First-principles data

the gas-phase reaction Ru(CO)4(PEt3) → Ru(CO)3(PEt3) + CO | PBE0-D3(BJ) (remark: this method missed its lab check) | BDE at 298 K: 155.2 kJ/mol | entropy of reaction, ΔS_rxn (T = 298 K, P = 1 bar): 163 J/(mol K)
the gas-phase reaction Os(PF3)3 → Os(PF3)2 + PF3 | r2SCAN-D4//PBE0-D3(BJ) (remark: this method missed its lab check; a ground state's spin is unsure) | BDE at 298 K: 213.6 kJ/mol
gas-phase reaction V(OMe)4 → V(OMe)3 + OMe | r2SCAN-D4//PBE0-D3(BJ) (remark: not checked against measurements) | BDE at 298 K: 361.7 kJ/mol
gas-phase reaction Mg(NiPr2)2 → Mg(NiPr2) + NiPr2 | PBE0-D3(BJ) (remark: not checked against measurements) | BDE at 298 K: 289.0 kJ/mol | entropy of reaction, ΔS_rxn (T = 298 K, P = 1 bar): 195 J/(mol K)
gas-phase reaction AsMe2(iBu) → AsMe2 + iBu | PBE0-D3(BJ) | BDE at 298 K: 255.2 kJ/mol | entropy of reaction, ΔS_rxn (T = 298 K, P = 1 bar): 191 J/(mol K)
gas-phase reaction MgCp2(C2H4) → MgCp2 + C2H4 | CCSD(T)//PBE0-D3(BJ) (remark: not checked against measurements; a ligand is only loosely held) | BDE at 298 K: 5.1 kJ/mol
gas-phase reaction As(SH)3 → As(SH)2 + SH | CCSD(T)//PBE0-D3(BJ) (remark: not checked against measurements) | BDE at 298 K: 234.9 kJ/mol
gas-phase reaction Rh(Me-amd)3 → Rh(Me-amd)2 + Me-amd, Me-amd: N,N'-dimethylacetamidinato | ωB97M-V//PBE0-D3(BJ) (remark: not checked against measurements) | BDE at 298 K: 235.6 kJ/mol | Gibbs energy change on reaction at 298 K and 1 bar: 173 kJ/mol | Gibbs energy change on reaction at 500 K and 1 bar: 128 kJ/mol | Gibbs energy change on reaction at 700 K and 1 bar: 83 kJ/mol